Simulation summary

## HCHO adsorbed on Mo(110) already carrying 2.7 CH₂CHCH₂ adsorbates per square nanometre, supercell area of 1.12 nm²
rev-vdW-DF2 results
net adsorbate charge (Bader partitioning of the electron density): -1.02 e
change in surface work function after adsorption: -0.07 eV
top harmonic vibrational frequency of the adsorbed species: 2929 cm^-1

## N₂O adsorbed on the Rh(111) surface precovered with 9.9 × 10^14 O atoms/cm², supercell area of 1.01 nm²
rev-vdW-DF2 results
remark: the search may have missed a lower arrangement of the layer
net adsorbate charge (Bader partitioning of the electron density): -0.01 e
change in surface work function after adsorption: -0.06 eV
top harmonic vibrational frequency of the adsorbed species: 2257 cm^-1